PdMn4Be8 in I4/mmm was studied in DFT-PBE, where its volume equals 10 Å³/atom. Within GFN1-xTB (tight binding), ordered Ge2.5Si1.5C in R3m (biaxially strained by +3% in the (0001) plane) is found to have a density of states within about 0.2 eV of the Fermi level of 0.085 states/eV per atom. Within HSEsol, HfPbLa2O6 in R-3 (at p = 8 GPa) is found to have a theoretical band gap of 3.0 eV. Al6PAs5 in P3m1 was studied in DFT-PBE (remark: doubtful), where its mean electron effective mass equals 0.43 m_e.